DFT results

HSE06+D3(BJ) predicts that SnS$_{2}$ (R$\bar{3}$m) (+1% isotropic strain within the (10$\bar{1}$0) plane) has a calculated band gap of 2.2 eV. Experimentally, unstrained SnS2 (berndtite, P-3m1) has a band gap of 2.1 eV.

AM05 predicts that CuNb13O33 (C2/m) (+4.5% biaxial strain in the (100) plane, other dimensions held) has a calculated band gap of 0.9 eV.

AM05 predicts that A15 V$_{3}$Au (-0.75% isotropic strain within the (111) plane) has a calculated band gap of 0.0 eV. As measured, unstrained V3Au (A15, Pm-3n) has a band gap of 0 eV (a metal, no gap).

DFT-PBEsol gives Ta$_{2}$CN (P4/mmm) a calculated band gap of 0.0 eV.

WC predicts that Ni$_{2}$Cu$_{2}$InSn (P$\bar{6}$m2) has a calculated band gap of 0.0 eV.

LAK gives Cd$_{5}$BeS$_{3}$Te$_{3}$ (Cm) a calculated band gap of 1.5 eV.

DFT (LDA) gives CdI2-type HfSe$_{2}$ a calculated band gap of 0.0 eV. When it is measured, the band gap is 1.1 eV.

HSEsol predicts that NaBiTi$_{2}$O$_{6}$ (R3) (+2.4% isotropic strain within the (0001) plane) has a calculated band gap of 3.8 eV. Measurements on unstrained Na0.5Bi0.5TiO3 (alloy, R3c) find an optical gap of 3.03 eV (ceramic, direct-gap Tauc plot, UV-visible Tauc plot).